Compound & Symmetry & Case & Method & Remark & Result \\
\hline
Mo2FeB2 & P4/mbm & Al substituting for B, 1 in 12 & r2SCAN & - & density of states within about 0.4 eV of the Fermi level 0.476 states/eV per atom; spin polarisation near the Fermi level 2.92 %; net spin moment of the cell 14.58 μB; largest spin moment on one atom 2.305 μB \\
MnPt12In3 & P4/mmm & neutral In vacancy (site 2 of 2), 32-atom cell & r2SCAN & - & density of states within about 0.4 eV of the Fermi level 0.718 states/eV per atom; spin polarisation near the Fermi level 5.38 %; net spin moment of the cell 8.97 μB; largest spin moment on one atom 4.076 μB \\
tetragonal LaRhSiN & P4/nmm & neutral Si-on-Rh antisite defect, 32 atoms per supercell & HSE06 & - & density of states within about 0.4 eV of the Fermi level 0.260 states/eV per atom \\
tetragonal CoIn$_6$ & P4/mmm & substitutional Ge impurity at the In site (site 2 of 3), 1/24 substitution & r2SCAN & - & density of states within about 0.4 eV of the Fermi level 0.579 states/eV per atom \\
hexagonal Y$_3$Au$_5$ & P$\bar{6}$2m & - & optB88-vdW & - & density of states within about 0.4 eV of the Fermi level 0.608 states/eV per atom \\
La2Cr2C3 & C2/m & Fe substituting for Cr, 1 in 8 & mBEEF & - & density of states within about 0.4 eV of the Fermi level 0.661 states/eV per atom \\
trigonal Mg$_4$Pd$_2$Ag$_3$ & P$\bar{3}$m1 & substitutional Zn impurity at the Mg site (next to 7 Ag, 4 Mg and 3 Pd), 1/16 substitution & HSE06 & - & density of states within about 0.4 eV of the Fermi level 0.301 states/eV per atom \\
Mg2YPd3 & P4/mmm & - & r2SCAN & - & density of states within about 0.4 eV of the Fermi level 0.407 states/eV per atom \\
hexagonal ordered ScAs$_{0.5}$Sb$_{0.5}$ & P6$_3$/mmc & neutral Li at an interstitial site, 32 atoms per supercell & HISS & - & density of states within about 0.4 eV of the Fermi level 0.188 states/eV per atom \\
B2 CoGa & Pm-3m & Sn substituting for Co, 1 in 16 & rev-vdW-DF2 & - & density of states within about 0.4 eV of the Fermi level 0.579 states/eV per atom; spin polarisation near the Fermi level 9.80 %; net spin moment of the cell 5.834 μB; largest spin moment on one atom 0.508 μB \\
famatinite-type Cu$_3$AsSe$_4$ & - & - & r2SCAN & - & density of states within about 0.4 eV of the Fermi level 0.344 states/eV per atom \\
V2MoFe & P4/mmm & Co substituting for Fe, 1 in 8 & r2SCAN & doubtful: the cells may be in different spin or electronic states, so their differences needn't come from the stated change & density of states within about 0.4 eV of the Fermi level 0.671 states/eV per atom; spin polarisation near the Fermi level 12.98 %; net spin moment of the cell 5.553 μB; largest spin moment on one atom 2.413 μB \\